trigonal CdZn$_{2}$S$_{2}$Te(11$\bar{2}$0) surface [P3m1], 8.1 Å film by r2SCAN+D3(BJ) -> electron affinity 3.71 eV
monoclinic HfTiPt$_{2}$Se$_{8}$ [C2], 2D sheet, 2 layers by r2SCAN+D3(BJ) (remark: doubtful: the k-points may have missed a band edge, or a crossing of bands) -> electron affinity 4.86 eV